First-principles data

Formula  Space group  System  Functional  Typical Ti–Ti nearest-neighbor distance [Å]  Typical interatomic distance from titanium to the closest zirconium atom [Å]  Typical interatomic distance from titanium to the closest nitrogen atom [Å]  Typical Zr–Zr nearest-neighbor distance [Å]  Typical interatomic distance from zirconium to the closest nitrogen atom [Å]  Typical N–N nearest-neighbor distance [Å]
ZrN  Fm-3m  randomly placed Ti atoms on Zr sites, 2.9 per 100 lattice sites, or 6% of the Zr sites  PBEsol  4.84  3.17  2.20  3.19  2.26  3.19